Computed values

Crystal	Space group	Theory	Volume [Å³/atom]
triclinic ordered NbOI₁.₅Br₀.₅	No. 1	r²SCAN+D3(BJ)	26.2